DFT results

* alpha-quartz GeO2 [P3121], vacancy of Ge next to a vacancy of O: PBE0 (remark: v_Ge–v_O can rearrange into a lower defect; v_Ge can rearrange into a lower defect) binding energy of the complex for V_Ge′′ + V_O^× -> (V_Ge-V_O)′′ (positive means attraction) 3.12 eV